Crystal  Symmetry  System  Functional  Remark  Result
aqueous Si–H oxidation of SiH₂(OH)-H with peracetic acid as the oxidant  -  3 further explicit waters, etchant at 1 mol/L, multistep oxidation  r2SCAN-D4/SMD//B3LYP-D4  this method missed its lab check  ΔG of the reactant complex vs. separated reactants (25 °C) 14.3 kJ/mol; first transition-state Gibbs energy referenced to infinitely separated reactants (silicon–oxygen bond formation and 2 hydrogen transfers, 25 °C) 52.4 kJ/mol; Gibbs energy change from the separated reactants to the first intermediate (adduct) at 25 °C 53.0 kJ/mol; G_rel of intermediate 2 (adduct, 25 °C, reference: reactants at infinite separation) 30.8 kJ/mol; Gibbs energy of the third transition state relative to the separated reactants (H-O forms, Si-H breaks, O-O breaks and 3 H transfers, 25 °C) 49.1 kJ/mol; product-complex free energy at 25 °C, referenced to the free reactants -423.8 kJ/mol
amorphous Ga₂O₃ (a-Ga₂O₃)  -  Ga atom (neighbours O at 1.83, 1.84, 1.85 and 1.92 Å; nearest metal Ga at 2.82 Å; 7.32 Å from the defect) at an O vacancy holding one H (charge 0; as H on metal; the missing O was bonded to 3 Ga; nearest metals Ga at 1.8 Å, Ga at 2.3 Å, Ga at 2.8 Å, Ga at 3.1 Å and Ga at 3.6 Å)  HSE06 on r2SCAN geometries  a learned potential made the glass; this form is never the stable one in HSE06  s-channel spin population in the atom's projector augmented-wave sphere 0.003 electrons; p-orbital spin population in the atom's PAW sphere 0.002 electrons; d-projected spin population within the atomic PAW sphere 0.000 electrons
cubic C  Fd3̄m  substitutional Ir, charge 0, spin 1/2, about C3v symmetry, nucleus: C with 3 C at 1.50 Å and 1 Ir at 1.84 Å, 1.84 Å from the atom with the most spin  HSE  -  A_iso(¹³C) 48.0 MHz; ¹³C anisotropic hyperfine parameter b (A∥ = a + 2b) 34.0 MHz; site spin magnetisation (Voronoi-cell integration) 0.267 electrons; net s-electron spin within the atom's projector augmented-wave sphere 0.012 electrons; p-orbital spin population in the atom's PAW sphere 0.174 electrons
freestanding (010)-oriented Hf₀.₅Zr₀.₅O₂ thin film 6 cation layers thick, cut from the ferroelectric orthorhombic Pca2_1 phase  -  polar axis c, Hf and Zr in alternate planes, 2×1 cell, bare, doped with 1 La for Hf and 1 interstitial H per 53 Å² cell, dopants in the middle layers  r2SCAN+rVV10  not checked against measurements; the doped film is only metastable; includes a lasting rearrangement of the host  mean Δ bond vector, doped vs undoped, cation layer 1 from the surface, symmetrized over both faces 0.14 Å; mean Δ bond vector, doped vs undoped, cation layer 2 from the surface, symmetrized over both faces 0.26 Å; mean Δ bond vector, doped vs undoped, cation layer 3 from the surface, symmetrized over both faces 0.21 Å
dimerized (100) face of Si₀.₅Ge₀.₅, each dimer carrying OH on its silicon atom and H on its germanium atom, with the OH groups zigzagging from side to side along the row  -  F atom (in F6Mo; bonded to Mo, and to Si of the surface) of reacted MoF6 (split into F5Mo (on Ge) and F (on Si)), coverage 0.82 per nm²  HSE06 ΔSCF on r2SCAN+rVV10 geometries  not checked against measurements; one random arrangement of the alloy; other products may be lower  F 1s binding energy shift relative to F bonded to Mo in gas-phase MoF₆ -2.62 eV
sublimation Ga2(C6H15OSi)4H2(s) → Ga2(C6H15OSi)4H2(g) (C6H15OSi has SMILES CC(C)(C)[Si](C)(C)[O-])  -  molecular crystal, space group Pbcn, 4 formula units per primitive cell, hypothetical packing copied from the Al analogue  rev-vdW-DF2  this method missed its lab check on differences between like compounds; this functional's sublimation energies depend on the pseudopotentials  static sublimation energy without vibrational contributions 158.8 kJ/mol; sublimation enthalpy at 298 K from the static energy with a −2RT correction 153.9 kJ/mol; cohesive energy of the crystal relative to unrelaxed molecules 170.1 kJ/mol; negative of the monomer deformation energy in the crystal (−E_def) -11.2 kJ/mol
interstitial O in amorphous In-Ga-O with an In/Ga atomic ratio of 3/1  -  at a site where it rests at charge 0 as a peroxide ion, with O bonded to Ga at 2.04 Å, In at 2.14 Å, and O bonded to In at 2.16 Å, In at 2.32 Å, In at 2.40 Å  r²SCAN  a learned potential made the glass; not checked against measurements, and a related check on crystals missed; the RPA puts such levels lower in energy; one site in one model; includes a lasting rearrangement of the glass  (2-/0) level's depth below the conduction band minimum 0.46 eV
aqueous reaction in which water splits the Si-O bond of the Al-silicate cluster SiF₃-OAl(OH)₂(H₂O)  -  3 further explicit waters, in pure water, associative path  ωB97M-V/C-PCM//B3LYP-D4  this method missed its lab check; the metal has fewer neighbors than in many solids, so may react far more easily than its film; the metal may hold too few waters; forms with a further bridge, which can be much lower, were left out  maximum Gibbs energy rise from the reactants or any minimum to a later transition state at 25 °C 38.8 kJ/mol; log10 k (Eyring, per bond, k in s⁻¹, 25 °C, pure water) 6.0
hexagonal Pd₂Si  P6̄2m  substitutional Mo impurity at the Pd site, the lowest of the inequivalent sites  r²SCAN  -  net Bader charge of molybdenum 0.65 e; magnetic moment on the Mo atom 0 μB; relaxation volume ΔV_rel 1.4 Å3; d_min(Mo-Si) 2.60 Å; d_min(Mo-Pd) 2.82 Å
hydroxylated monoclinic HfO2(-111), with 2.3 terminal OH and 2.3 bridging OH per nm²  -  surface O atom (bonded to 2 Hf, and to C of the adsorbate; 0.8 Å below the adsorbate-free surface's top heavy atom) beside intact adsorbed C2H2, coverage 0.76 per nm²  PBEsol ΔSCF on r2SCAN+rVV10 geometries  its lab check passed, but had no case like this; a bond of the surface opens  O 1s core ionization energy (relative to the vacuum level of the surface with no adsorbate, calibrated using one experimental peak) 536.81 eV; O 1s core-level shift with respect to the substrate line 1.46 eV
AlN(0001), with three F for every four top Al atoms  -  surface F atom (bonded to Al, and to Ga of the adsorbate; 0.1 Å below the adsorbate-free surface's top heavy atom; one of 2 alike) beside reacted GaMe3 (split into C2H6Ga (on Al and F) and CH3 (on Al)), coverage 1.00 per nm²  PBEsol ΔSCF on r2SCAN+rVV10 geometries  its lab check passed, but had no case like this; the slab has an unscreened polarization field; the slab's own field lowers the top's lines by roughly 0.55 eV against the substrate's; other products may be lower  F 1s core ionization energy (relative to the vacuum level of the surface with no adsorbate, calibrated using one experimental peak) 692.11 eV
polar orthorhombic (Pca21) Hf0.5Zr0.5O2 with Y on 12.5% of the cation sites and W on 6.25% of the cation sites  -  stress-free, one quasi-random Hf13Zr13Y4W2O64 cell, lowest unconstrained path found for polarization reversal in 32 formula units  r2SCAN+rVV10  -  V/N_cation at the transition state 34.53 Å3; theoretical electronic band gap (at the transition state) 3.01 eV